With RPBE, we obtain for a single Co adatom on Ru(0001) with 0.25 ML Ag substituted into the top layer (remark: not checked against measurements; the added element's arrangement is assumed) a minimum activation energy for surface diffusion by hopping of 1.020 eV.